Br2CsIn [R-3m, #166], +2.25% biaxial strain in the (0001) plane / LAK / atomic volume 44 Å^3/atom